a-InGaZnO4 (6.9 OH/nm²), band of the Ga-O stretch of O bonded to Ga and Mo (mixed with the Mo-O stretch of O bonded to Ga and Mo; one mode per cell) at the reacting site after the step O-MoO2Cl* + H2O → O-MoO2(OH)* + HCl (earlier: MoO2Cl2 binds at O-H and loses Cl as HCl), 1.2 nm² surface cell / GGA-PBEsol (remark: such values missed their lab check in r2SCAN+rVV10; one small patch, and a learned potential made the glass; the product may have lower forms) / harmonic frequency 507 1/cm
bare Ru(0001), loss peak (mostly the symmetric stretch of H bonded to Ru and Si) in the infrared difference spectrum (after less before, reacting groups only, field normal to the surface, 20 cm-1 line width) of the step SiH3* → SiH2* + H* (earlier: SiH4 dissociates at its bond to H), 1.0 nm² cell / r2SCAN+rVV10 (remark: such values missed their lab check in r2SCAN+rVV10; other bonds also changed, which the equation doesn't show; the product may have lower forms) / harmonic frequency 1789 1/cm
(0001)-oriented β-Si3N4 with 6.0 OH and 6.0 NH surface species per nm², gain peak (mostly the antisymmetric deformation of CH3 bonded to N; the 2nd highest in wavenumber of 3 such) in the infrared difference spectrum (after less before, reacting groups only, field normal to the surface, 20 cm-1 line width) of the step O-H* + Hf(NMe2)4 → O-Hf(NMe2)3* + HNMe2, 1.5 nm² surface cell / r2SCAN+rVV10 (remark: such values missed their lab check in r2SCAN+rVV10; the product may have lower forms) / harmonic frequency 1468 1/cm
HfSiO4 (I4_1/amd), F_O-Ti_Hf pair, charge 0, Cs symmetry, local vibrational mode: the only one, mainly a stretch of Si-F, in a phonon gap / r²SCAN (remark: its lab check passed, but had no case like this) / harmonic vibrational frequency 755 1/cm / harmonic frequency with one ²⁸Si atom 1.65 Å from the defect's F replaced by ³⁰Si 746 1/cm
α-cristobalite SiO2(101) surface with 4.9 single silanol groups per nm², band of the O-H stretch of weakly hydrogen-bonded OH bonded to Si (the lower in wavenumber of 2 such; one mode per cell) at the reacting site after the step O-MoOCl3* + H2O → O-MoOCl2(OH)* + HCl (earlier: MoOCl4 binds at O-H and loses Cl as HCl), 1.6 nm² surface cell / rev-vdW-DF2 (remark: such values missed their lab check in r2SCAN+rVV10; the product may have lower forms) / harmonic frequency 3527 1/cm
hydroxylated monoclinic HfO2(-111) slab carrying 2.3 bridging and 2.3 terminal OH groups per square nanometer, band of the antisymmetric Hf-O stretch of O bonded to C and two Hf (mixed with the symmetric Hf-O stretch of OH bonded to two Hf; one mode per cell) at the reacting site after the step O-H* + Hf(OMe)4 → O-Hf(OMe)3* + MeOH, 1.3 nm² surface cell / rev-vdW-DF2 (remark: such values missed their lab check in r2SCAN+rVV10; the product may have lower forms; less sure, as it couples to atoms that were held) / harmonic frequency 467 1/cm
hydroxyl-covered (0001) face of alpha-Al2O3 with 15.3 bridged OH groups/nm², band of the rock of CH3 bonded to N (the 3rd highest in wavenumber of 3 such; 2 modes per cell) at the reacting site before the step O-H* + O-SiMe2(NMe2)* → (O)2SiMe2* + HNMe2 (earlier: SiMe2(NMe2)2 binds at O-H and loses NMe2 as HNMe2), 1.4 nm² surface cell / r2SCAN+rVV10 (remark: such values missed their lab check in r2SCAN+rVV10) / intensity-weighted centroid of the harmonic frequencies 1091 1/cm / harmonic wavenumber with deuterium substituted for hydrogen 839 1/cm
clean Si(001)-2×1, band of the scissor of SiH2 bonded to Cl and Ge (one mode per cell) at the reacting site after the step SiH3Cl(g) → SiH2Cl* + H* (at neighbouring atoms of two dimers in one row (bare Si and bare Ge)), 2.4 nm² cell / r2SCAN+rVV10 (remark: the product may have lower forms) / harmonic frequency 930 1/cm / harmonic wavenumber with deuterium substituted for hydrogen 674 1/cm
GaAs(110) with 1 ML OH atop surface Ga and 1 ML H atop surface As (one per site), band of the Ga-O stretch of OH bonded to Ga (4 modes per cell) at the reacting site after the step O-H* + MoO2Cl2 → O-MoO2Cl* + HCl, 1.4 nm² surface cell / rev-vdW-DF2 (remark: the product may have lower forms) / intensity-weighted centroid of the harmonic frequencies 600 1/cm
zinc-blende InP (F-43m), Mg on In's site next to N on P's site, charge -1, C3v symmetry, local vibrational mode: the 2nd highest of 4, 2-fold degenerate / PBEsol at r2SCAN's lattice / harmonic mode frequency ω (64-site supercell, Brillouin zone sampled at one point) 449 1/cm
clean Mo(110), band of the antisymmetric C-H stretch of CH3 bonded to Pt (2 modes per cell) at the reacting site after the step Pt(MeCp)Me3 → Pt(MeCp)Me2* + Me*, 1.1 nm² surface cell / GGA-PBEsol (remark: such values missed their lab check in r2SCAN+rVV10; other bonds also changed, which the equation doesn't show; the product may have lower forms) / intensity-weighted centroid of the harmonic frequencies 3031 1/cm
4H-SiC, B_Si-B_Si pair, 4H polytype, charge 0, C1 symmetry, local vibrational mode: the 3rd highest of 4, mostly of atoms other than the defect's B and B, in a phonon gap / HSE06 at r2SCAN's lattice (remark: its lab check passed, but had no case like this) / harmonic vibrational frequency 705 1/cm